Simulation summary

compound	symmetry	system	theory	remark	result
molybdenum cobalt nickel germanide (Mo4CoNi3Ge4)	Pm, #6	-	PET-OMat-S (machine-learned potential)	-	B_0 205 GPa
BaCaScTaO6	F-43m	-	MACE-MPA-0 (machine-learned potential)	doubtful: the cell and its end members may not have kept one structure	formation energy referenced to the Fm-3m phases of Ba2ScTaO6 and Ca2ScTaO6 8.063 meV per atom
Mg-Y-Au-Ga compound Mg3Y3Au2Ga	P-62m, #189	-	optB88-vdW	doubtful: it includes the strain energy of another functional's geometry	ΔE_f -0.66 eV atom⁻¹
Mg-Ga-Al compound Mg2Ga9Al	P4/mmm, #123	-	LDA	-	DOS within ~0.4 eV of E_F 0.370 states/eV per atom
tantalum niobium vanadium oxide (Ta2NbVO10)	Amm2, #38	neutral oxygen vacancy (site 4 of 6), 28-atom supercell	HSE06	-	average nearest-neighbor outward relaxation at the defect site 0.451 angstrom; maximum atomic displacement in the host lattice 0.553 angstrom
zirconium vanadium oxide (ZrVO4)	P2/c, #13	neutral copper interstitial defect, 24-atom supercell	r2SCAN	-	maximum atomic displacement in the host lattice 0.162 angstrom
TiZrSe3Te	P3m1, #156	substitutional gallium on the titanium site, 1 out of 4	rVV10	-	DOS within ~0.4 eV of E_F 0.300 states/eV per atom
Au4InSb	P2/c	Ni substituting for Au (site 1 of 2), 1 in 16	r2SCAN	-	DOS within ~0.4 eV of E_F 0.357 states/eV per atom
Ca-Ni-In compound Ca3Ni4In4	I-43m, #217	(001) face, t_film = 11.5 Å	HSE06	doubtful: it includes the strain energy of another functional's geometry	surface energy per unit area 1.10 J/m2
Zr2Hf3S9Te	Cm, #8	two-dimensional crystal, 1L	TM	doubtful	electron affinity 5.03 eV
Co-Au-In compound CoAuIn3	P3m1, #156	neutral cobalt vacancy, vs. pure elements, 30 atoms/cell	MACE-MPA-0 (machine-learned potential)	-	defect formation energy -0.12 eV
rhodium telluride (Rh2Te)	P31m, #157	neutral tellurium on the rhodium site (4-fold site), 27-atom supercell	r2SCAN	-	average nearest-neighbor outward relaxation at the defect site 0.454 angstrom; maximum atomic displacement in the host lattice 1.828 angstrom